At the transition-state theory on optB88-vdW//r2SCAN+rVV10 level, isopropoxodimethylaluminium adsorbed on a full inhibitor layer of acetylacetone (enol) (bound by Hacac → C5H7O2* + ½ H2; 2.5 per nm²), less one molecule per cell, on bare ruthenium(0001) (1.57 nm² surface unit cell) (remark: not checked against measurements; with estimated vibrations) shows a molecular desorption activation energy from the local Arrhenius slope at 250 °C of 1.64 eV, a log10 k$_{des}$ (k$_{des}$ in s⁻¹) for desorption of the intact molecule at 150 °C of 0.1, a log10 k$_{des}$ (k$_{des}$ in s⁻¹) for desorption of the intact molecule at 250 °C of 3.9 and a log10 k$_{des}$ (k$_{des}$ in s⁻¹) for desorption of the intact molecule at 350 °C of 6.4. According to transition-state theory on r2SCAN+rVV10, MoCl5 adsorbed on a full inhibitor layer of (dimethylamino)dimethyl(octyl)silane (bound by SiMe2(nOct)(NMe2) + H* → SiC10H23* + C2H7N; 2.7 per nm²), less one molecule per cell, on amorphous Al$_{2}$O$_{3}$ with 7.2 OH/nm² (1.11 nm² surface unit cell) (remark: not checked against measurements; energies may be too low, as the slab itself rearranged; it binds more strongly between the inhibitors; one patch of a glass that a learned potential made; rates may be too high at low temperature; the slab has a lower form; with estimated vibrations) has a molecular desorption activation energy from the local Arrhenius slope at 400 °C of 0.72 eV, a log10 of the pre-exponential factor for molecular desorption in s⁻¹ at 400 °C of 16.5, a log10 k$_{des}$ (k$_{des}$ in s⁻¹) for desorption of the intact molecule at 250 °C of 9.6, a log10 k$_{des}$ (k$_{des}$ in s⁻¹) for desorption of the intact molecule at 400 °C of 11.1 and a log10 k$_{des}$ (k$_{des}$ in s⁻¹) for desorption of the intact molecule at 550 °C of 12.1. According to transition-state theory on ωB97M-V//r2SCAN+rVV10, tricarbonyl(trimethylenemethane)ruthenium adsorbed on a full inhibitor layer of acetic acid (bound by AcOH + OH* → C2H3O2* + H2O; 3.4 per nm²), less one molecule per cell, on amorphous SiO$_{2}$ with 4.1 OH/nm² (1.45 nm² surface unit cell) (remark: not checked against measurements; one patch of a glass that a learned potential made; the slab has a lower form; with estimated vibrations) has a molecular desorption activation energy from the local Arrhenius slope at 250 °C of 0.58 eV, a log10 k$_{des}$ (k$_{des}$ in s⁻¹) for desorption of the intact molecule at 150 °C of 10.6, a log10 k$_{des}$ (k$_{des}$ in s⁻¹) for desorption of the intact molecule at 250 °C of 12.0 and a log10 k$_{des}$ (k$_{des}$ in s⁻¹) for desorption of the intact molecule at 350 °C of 12.9. According to transition-state theory on r2SCAN+rVV10, methoxo(methyl)bis(methylcyclopentadienyl)hafnium adsorbed on a full inhibitor layer of butanal (bound by butanal → C4H7O* + ½ H2; 4.0 per nm²) on bare W(110) (1.48 nm² cell) (remark: not checked against measurements; with estimated vibrations) has a molecular desorption activation energy from the local Arrhenius slope at 250 °C of 0.66 eV, a log10 of the pre-exponential factor for molecular desorption in s⁻¹ at 250 °C of 18.8, a log10 k$_{des}$ (k$_{des}$ in s⁻¹) for desorption of the intact molecule at 150 °C of 10.8 and a log10 k$_{des}$ (k$_{des}$ in s⁻¹) for desorption of the intact molecule at 250 °C of 12.4. At the transition-state theory on optB88-vdW//r2SCAN+rVV10 level, Si2Cl6 adsorbed on bare copper(111) (0.88 nm² surface unit cell) (remark: not checked against measurements; a lower, reacted state exists) shows a molecular desorption activation energy from the local Arrhenius slope at 250 °C of 0.57 eV, a log10 k$_{des}$ (k$_{des}$ in s⁻¹) for desorption of the intact molecule at 150 °C of 10.2, a log10 k$_{des}$ (k$_{des}$ in s⁻¹) for desorption of the intact molecule at 250 °C of 11.5, a log10 k$_{des}$ (k$_{des}$ in s⁻¹) for desorption of the intact molecule at 350 °C of 12.3 and a log10 k$_{des}$ (k$_{des}$ in s⁻¹) for desorption of the intact molecule at 450 °C of 12.9. According to transition-state theory on r2SCAN+rVV10, tricarbonyl(trimethylenemethane)ruthenium adsorbed on a full inhibitor layer of acetic acid (bound by AcOH → C2H3O* + O* + ½ H2; 3.9 per nm²), less one molecule per cell, on bare molybdenum(110) (1.54 nm² surface unit cell) (remark: not checked against measurements; it binds more strongly between the inhibitors; rates may be too high at low temperature; with estimated vibrations) has a molecular desorption activation energy from the local Arrhenius slope at 250 °C of 0.88 eV, a log10 of the pre-exponential factor for molecular desorption in s⁻¹ at 250 °C of 20.0, a log10 k$_{des}$ (k$_{des}$ in s⁻¹) for desorption of the intact molecule at 150 °C of 9.5, a log10 k$_{des}$ (k$_{des}$ in s⁻¹) for desorption of the intact molecule at 250 °C of 11.5 and a log10 k$_{des}$ (k$_{des}$ in s⁻¹) for desorption of the intact molecule at 350 °C of 12.9. At the transition-state theory on rev-vdW-DF2//r2SCAN+rVV10 level, MoCl5 adsorbed on (0001) surface of β-Si$_{3}$N$_{4}$ with 6.0 OH and 6.0 NH groups per square nanometre (1.50 nm² surface unit cell) (remark: not checked against measurements; includes a surface proton's move; the slab has a lower form) shows a molecular desorption activation energy from the local Arrhenius slope at 250 °C of 1.25 eV, a log10 k$_{des}$ (k$_{des}$ in s⁻¹) for desorption of the intact molecule at 150 °C of 3.0, a log10 k$_{des}$ (k$_{des}$ in s⁻¹) for desorption of the intact molecule at 250 °C of 5.9, a log10 k$_{des}$ (k$_{des}$ in s⁻¹) for desorption of the intact molecule at 350 °C of 7.8 and a log10 k$_{des}$ (k$_{des}$ in s⁻¹) for desorption of the intact molecule at 450 °C of 9.2. At the transition-state theory on r2SCAN+rVV10 level, tetrakis(dimethylamido)hafnium adsorbed on a full inhibitor layer of trimethoxy(propyl)silane (bound by Si(nPr)(OMe)3 → SiC5H13O2* + CH3O*; 1.7 per nm²), less one molecule per cell, on clean TiN(100) (1.78 nm² surface unit cell) (remark: not checked against measurements; its electronic state is in doubt; with estimated vibrations) shows a molecular desorption activation energy from the local Arrhenius slope at 250 °C of 0.99 eV, a log10 of the pre-exponential factor for molecular desorption in s⁻¹ at 250 °C of 19.1, a log10 k$_{des}$ (k$_{des}$ in s⁻¹) for desorption of the intact molecule at 150 °C of 7.3, a log10 k$_{des}$ (k$_{des}$ in s⁻¹) for desorption of the intact molecule at 250 °C of 9.5 and a log10 k$_{des}$ (k$_{des}$ in s⁻¹) for desorption of the intact molecule at 350 °C of 11.1. According to transition-state theory on r2SCAN+rVV10, bis(cyclopentadienyl)cobalt adsorbed on bare Co(0001) (0.84 nm² cell) (remark: crowded by its periodic images; the adsorbed molecule has a nearly broken bond) has a molecular desorption activation energy from the local Arrhenius slope at 250 °C of 1.91 eV, a log10 of the pre-exponential factor for molecular desorption in s⁻¹ at 250 °C of 18.2, a log10 k$_{des}$ (k$_{des}$ in s⁻¹) for desorption of the intact molecule at 150 °C of -4.5, a log10 k$_{des}$ (k$_{des}$ in s⁻¹) for desorption of the intact molecule at 250 °C of -0.1, a log10 k$_{des}$ (k$_{des}$ in s⁻¹) for desorption of the intact molecule at 350 °C of 2.8 and a log10 k$_{des}$ (k$_{des}$ in s⁻¹) for desorption of the intact molecule at 450 °C of 4.9. According to transition-state theory on optB88-vdW//r2SCAN+rVV10, butanethiol adsorbed on HfO$_{2}$ (amorphous, bare surface) (1.19 nm² surface unit cell) (remark: not checked against measurements; one patch of a glass that a learned potential made) has a molecular desorption activation energy from the local Arrhenius slope at 250 °C of 1.57 eV, a log10 k$_{des}$ (k$_{des}$ in s⁻¹) for desorption of the intact molecule at 150 °C of -0.4, a log10 k$_{des}$ (k$_{des}$ in s⁻¹) for desorption of the intact molecule at 250 °C of 3.2, a log10 k$_{des}$ (k$_{des}$ in s⁻¹) for desorption of the intact molecule at 350 °C of 5.6 and a log10 k$_{des}$ (k$_{des}$ in s⁻¹) for desorption of the intact molecule at 450 °C of 7.3. According to transition-state theory on optB88-vdW//r2SCAN+rVV10, tetrakis(dimethylamido)hafnium adsorbed on a full inhibitor layer of bis(dimethylamino)dimethylsilane (bound by SiMe2(NMe2)2 + 2 H* → SiC4H13N* + C2H7N; 2.0 per nm²), less one molecule per cell, on W native oxide, modeled as a-WO$_{3}$ with 4.1 OH/nm² (1.46 nm² surface unit cell) (remark: not checked against measurements; one patch of a glass that a learned potential made; with estimated vibrations) has a molecular desorption activation energy from the local Arrhenius slope at 250 °C of 1.09 eV, a log10 k$_{des}$ (k$_{des}$ in s⁻¹) for desorption of the intact molecule at 150 °C of 6.0, a log10 k$_{des}$ (k$_{des}$ in s⁻¹) for desorption of the intact molecule at 250 °C of 8.6 and a log10 k$_{des}$ (k$_{des}$ in s⁻¹) for desorption of the intact molecule at 350 °C of 10.2. According to transition-state theory on r2SCAN+rVV10, tetrakis(dimethylamido)molybdenum adsorbed on hydroxylated m-ZrO$_{2}$($\bar{1}$11) with 4.5 × 10¹⁴ bridging OH/cm² (1.33 nm² surface unit cell) (remark: not checked against measurements; includes a rearrangement of the surface) has a molecular desorption activation energy from the local Arrhenius slope at 250 °C of 1.61 eV, a log10 of the pre-exponential factor for molecular desorption in s⁻¹ at 250 °C of 22.5, a log10 k$_{des}$ (k$_{des}$ in s⁻¹) for desorption of the intact molecule at 150 °C of 3.2, a log10 k$_{des}$ (k$_{des}$ in s⁻¹) for desorption of the intact molecule at 250 °C of 6.9, a log10 k$_{des}$ (k$_{des}$ in s⁻¹) for desorption of the intact molecule at 350 °C of 9.4 and a log10 k$_{des}$ (k$_{des}$ in s⁻¹) for desorption of the intact molecule at 450 °C of 11.2. At the transition-state theory on optB88-vdW//r2SCAN+rVV10 level, MoCl5 adsorbed on a full inhibitor layer of butylphosphonic acid (bound by BuPO3H2 + OH* → PC4H10O3* + H2O; 4.7 per nm²) on amorphous Ta2O5 with 4.7 OH per nm² (1.27 nm² cell) (remark: not checked against measurements; one patch of a glass that a learned potential made; the slab has a lower form; with estimated vibrations) shows a molecular desorption activation energy from the local Arrhenius slope at 400 °C of 0.66 eV, a log10 k$_{des}$ (k$_{des}$ in s⁻¹) for desorption of the intact molecule at 250 °C of 10.2, a log10 k$_{des}$ (k$_{des}$ in s⁻¹) for desorption of the intact molecule at 400 °C of 11.6 and a log10 k$_{des}$ (k$_{des}$ in s⁻¹) for desorption of the intact molecule at 550 °C of 12.5.